Computed values

- Ba7 K1 O32 W8 (#82): DFT-r2SCAN shear modulus μ 22 GPa, Young's modulus E 59 GPa